HSE run on Ga8In9Cu18GdO36 [#164] finished: computed band gap = 1.9 eV
r²SCAN+rVV10 run on Bi16O7SF32(001) surface [#1] finished: E_surf = 0.5 J m-2
r²SCAN run on Sn9Cd11Li18SbHS39 [#1] finished: bulk modulus B = 37 GPa
r²SCAN run on Ca2NF(101) surface [#62] (remark: on (101), C next to Ca, H to Ca and N) finished: DFT-r2SCAN reaction barrier for CH4 dissociation starting from the free molecule and clean surface = 0.30 eV, energy barrier for CH4 dissociation from the molecularly adsorbed state (r²SCAN) = 0.46 eV, transition-state energy ETS for dissociative adsorption of CH4 (r²SCAN) = 0.30 eV